Sr₂NiCu (P6₃/mmc) was studied in r²SCAN+rVV10, where its formation energy per atom equals -0.01 eV per atom. Within r2SCAN, Sr₃PdP₄ (Immm) is found to have a formation energy per atom of -1.07 eV per atom. Sr₂Zn₄AlSn₃ (P-4m2) was studied in r2SCAN, where its formation energy per atom equals -0.39 eV per atom. Within r2SCAN, LiY5S6 (C2/m) is found to have a formation energy per atom of -2.24 eV per atom. BaPd12Si6 (R-3m) was studied in r2SCAN, where its formation energy per atom equals -0.69 eV per atom. Cu2MgO4 (Imma) was studied in r2SCAN, where its formation energy per atom equals -1.17 eV per atom. BaCaI4 (P2/m) was studied in r²SCAN+rVV10, where its formation energy per atom equals -1.90 eV per atom. Within r2SCAN, MgIr₅Ga₄ (P4/mmm) is found to have a formation energy per atom of -0.49 eV per atom. Within r²SCAN+U+rVV10, Cs₂LiMoCl₆ (R-3m) is found to have a formation energy per atom of -1.95 eV per atom. Within r2SCAN, Ca2Pt4CuSi3 (P-4m2) is found to have a formation energy per atom of -0.93 eV per atom. Within r²SCAN+U+rVV10, NaMnIBr₂ (P2₁/m) is found to have a formation energy per atom of -1.31 eV per atom. Mo₃Al₂Si₄ (C2) was studied in r2SCAN, where its formation energy per atom equals -0.44 eV per atom.